Simulation summary

amorphous InGaZnO4 of low density (4.75 g/cm³), O atom (bonded to 2 Ga and 1 Zn; 3.60 Å from the defect) at interstitial H (charge -1; as a hydroxyl; nearest metals Ga at 2.4 Å, Zn at 2.6 Å, In at 2.8 Å, Zn at 3.3 Å and Zn at 3.4 Å) by DFT (r2SCAN) (remark: such values missed their lab check; a learned potential made the glass; metals trap two of the electrons, and in HSE06 such forms are almost never as stable as charge +1; includes a lasting rearrangement of the glass; the sign means little, as η is near 1) => ¹⁷O QCC (C_Q) 4.48 MHz, η (EFG) 0.98